Compound, System, Method, Remark, "Rice-Wang strengthening energy per solute atom (positive = strengthening, negative = embrittling), solute left at its as-cleaved site [eV]"
nitrogen at the Σ3 (111)[1-10] symmetric tilt grain boundary in fcc rhodium, one solute atom per 0.75 nm², DFT (PBEsol), only its sign in r2SCAN was checked against measurements, -0.45